crystal; space group; case; method; average bond length from Zn to its 4 closest atoms [Å]; average bond length from Mg to its 4 closest atoms [Å]
ordered Mg0.5Zn0.5S0.75Se0.25; Cm; (2+2) SL; r2SCAN meta-GGA; 2.389; 2.456